{"compound": "C5H7BClNO2", "space_group": "Pc", "method": "r2SCAN+rVV10", "mean electron effective mass [m_e]": 14.00}
{"compound": "Na2BeH4", "space_group": "Pnma", "method": "DFT (r2SCAN)", "mean electron effective mass [m_e]": 0.63}